DFT results

[PBEsol + spin-orbit coupling] Ba1 Pd1 Sn3 (I4mm): energy below which phonons contribute half of the electrical resistivity at 77 K = 9.4 meV
[r²SCAN] O6 Rh2 Sr3 (R-3c), at 600 K: 50% quantile of the κL-weighted phonon frequency distribution = 69 cm⁻¹, 90% quantile of the κL-weighted phonon frequency distribution = 208 cm⁻¹
[r²SCAN] Ba2RuO5 (I4mm): enthalpy of formation = -2.1 eV/atom
[r²SCAN] Cr2S3 (P-31c): mean atomic volume = 17 Å3/atom